First-principles data

r2SCAN predicts that InAgSc in P6_3/mmc, No. 194 has an E_form of -0.39 eV/atom.

r²SCAN+rVV10 gives CrCoCs2Se4 in Fddd, No. 70 an E_form of -0.93 eV/atom.

r²SCAN+U predicts that CaCoAsO4F in C2/c, No. 15 has an E_form of -2.29 eV/atom.

r2SCAN gives AgBa5P in P2_1/m, No. 11 an E_form of -0.48 eV/atom.

r2SCAN gives Pt2IrMo in Pmm2, No. 25 an E_form of -0.25 eV/atom.

r2SCAN gives PuLi2K2S4 in C2/m, No. 12 an E_form of -1.66 eV/atom.

r2SCAN gives Rh2Ti in Pnma, No. 62 an E_form of -0.79 eV/atom.

r2SCAN gives ZrAuAl in P-6m2 an E_form of -0.68 eV/atom.

r²SCAN+rVV10 predicts that Sr2LaNpP4 in P2/m has an E_form of -1.38 eV/atom.

r2SCAN gives Pd4Mg3Si in I4/mmm, No. 139 an E_form of -0.68 eV/atom.

r2SCAN predicts that Au2Pd5Sc in Pbam, No. 55 has an E_form of -0.51 eV/atom.

r²SCAN+rVV10 predicts that C13H11ClO3S in P-1, No. 2 has an E_form of -0.20 eV/atom.